With HSE06 with spin–orbit coupling, we obtain for hole carriers in triclinic C4H6AgN3O3S (P-1) (remark: The holes are so heavy that they may hop rather than move in bands, which the calculation assumes) a Seebeck coefficient at 900 K (doping 1e+18 per cm³) of 821 μV/K, a Seebeck coefficient at 900 K (doping 1e+19 per cm³) of 622 μV/K, a Seebeck coefficient at 900 K (doping 1e+20 per cm³) of 424 μV/K and a Seebeck coefficient at 900 K (doping 1e+21 per cm³) of 222 μV/K.

With HSE06 with spin–orbit coupling, we obtain for mobile electrons in tetragonal yttrium silver chromium oxide (YAgCr2O8) (I-4) a Seebeck coefficient at 900 K (doping 1e+18 per cm³) of -715 μV/K, a Seebeck coefficient at 900 K (doping 1e+19 per cm³) of -517 μV/K, a Seebeck coefficient at 900 K (doping 1e+20 per cm³) of -319 μV/K and a Seebeck coefficient at 900 K (doping 1e+21 per cm³) of -134 μV/K.

Calculations on mobile electrons in orthorhombic Ba-Pb compound BaPb (Cmcm) with r2SCAN with spin–orbit coupling (remark: The undoped crystal's own electrons and holes change the coefficient by 10 μV/K or more up to 10²¹ per cm³ at 300 K, up to 10²¹ at 600 K and up to 10²¹ at 900 K, and the second set's often at heavier doping and lower temperature too. Those values hang on the overlap, and on giving electrons and holes the same relaxation time. r2SCAN can close a real gap. HSE06 gives these bands no gap) yield a Seebeck coefficient at 900 K (doping 1e+18 per cm³) of -23 μV/K, a Seebeck coefficient at 900 K (doping 1e+19 per cm³) of -23 μV/K, a Seebeck coefficient at 900 K (doping 1e+20 per cm³) of -24 μV/K and a Seebeck coefficient at 900 K (doping 1e+21 per cm³) of -35 μV/K.

With HSE06 with spin–orbit coupling, we obtain for holes in CaAu2F12 (P-4m2) (remark: The holes are so heavy that they may hop rather than move in bands, which the calculation assumes) a Seebeck coefficient at 900 K (doping 1e+18 per cm³) of 813 μV/K, a Seebeck coefficient at 900 K (doping 1e+19 per cm³) of 614 μV/K, a Seebeck coefficient at 900 K (doping 1e+20 per cm³) of 416 μV/K and a Seebeck coefficient at 900 K (doping 1e+21 per cm³) of 217 μV/K.

With HSE06 with spin–orbit coupling, we obtain for mobile electrons in elpasolite AlF6NaRb2 a Seebeck coefficient at 900 K (doping 1e+18 per cm³) of -544 μV/K, a Seebeck coefficient at 900 K (doping 1e+19 per cm³) of -348 μV/K and a Seebeck coefficient at 900 K (doping 1e+20 per cm³) of -164 μV/K.

With r2SCAN with spin–orbit coupling, we obtain for holes in dolomite CaMg(CO3)2 (R-3) (remark: The holes are so heavy that they may hop rather than move in bands, which the calculation assumes) a Seebeck coefficient at 900 K (doping 1e+18 per cm³) of 900 μV/K, a Seebeck coefficient at 900 K (doping 1e+19 per cm³) of 702 μV/K, a Seebeck coefficient at 900 K (doping 1e+20 per cm³) of 503 μV/K and a Seebeck coefficient at 900 K (doping 1e+21 per cm³) of 303 μV/K.

Calculations on mobile electrons in monoclinic Bi2STe2 (P21/m) with HSE06 with spin–orbit coupling yield a Seebeck coefficient at 900 K (doping 1e+18 per cm³) of -176 μV/K, a Seebeck coefficient at 900 K (doping 1e+19 per cm³) of -185 μV/K, a Seebeck coefficient at 900 K (doping 1e+20 per cm³) of -200 μV/K and a Seebeck coefficient at 900 K (doping 1e+21 per cm³) of -70 μV/K.

Calculations on mobile electrons in rhombohedral ordered Mg0.5Hg0.5O (R-3m) with HSE06 with spin–orbit coupling yield a Seebeck coefficient at 900 K (doping 1e+18 per cm³) of -693 μV/K, a Seebeck coefficient at 900 K (doping 1e+19 per cm³) of -495 μV/K, a Seebeck coefficient at 900 K (doping 1e+20 per cm³) of -298 μV/K and a Seebeck coefficient at 900 K (doping 1e+21 per cm³) of -117 μV/K.

With HSE06 with spin–orbit coupling, we obtain for mobile electrons in monoclinic C8H4O4Sn (C2) a Seebeck coefficient at 900 K (doping 1e+18 per cm³) of -738 μV/K, a Seebeck coefficient at 900 K (doping 1e+19 per cm³) of -539 μV/K, a Seebeck coefficient at 900 K (doping 1e+20 per cm³) of -341 μV/K and a Seebeck coefficient at 900 K (doping 1e+21 per cm³) of -143 μV/K.

With HSE06 with spin–orbit coupling, we obtain for hole carriers in monoclinic strontium calcium aluminum arsenide (Sr2CaAl2As4) (C2/m) a Seebeck coefficient at 900 K (doping 1e+18 per cm³) of 228 μV/K, a Seebeck coefficient at 900 K (doping 1e+19 per cm³) of 449 μV/K, a Seebeck coefficient at 900 K (doping 1e+20 per cm³) of 265 μV/K and a Seebeck coefficient at 900 K (doping 1e+21 per cm³) of 97 μV/K.

Calculations on hole carriers in hexagonal actinium tribromide (P63/m) with HSE06 with spin–orbit coupling yield a Seebeck coefficient at 900 K (doping 1e+18 per cm³) of 746 μV/K, a Seebeck coefficient at 900 K (doping 1e+19 per cm³) of 548 μV/K, a Seebeck coefficient at 900 K (doping 1e+20 per cm³) of 350 μV/K and a Seebeck coefficient at 900 K (doping 1e+21 per cm³) of 159 μV/K.

Calculations on hole carriers in trigonal lithium fluoroborate (P3121) with r2SCAN with spin–orbit coupling (remark: The holes are so heavy that they may hop rather than move in bands, which the calculation assumes) yield a Seebeck coefficient at 900 K (doping 1e+18 per cm³) of 971 μV/K, a Seebeck coefficient at 900 K (doping 1e+19 per cm³) of 773 μV/K, a Seebeck coefficient at 900 K (doping 1e+20 per cm³) of 574 μV/K and a Seebeck coefficient at 900 K (doping 1e+21 per cm³) of 376 μV/K.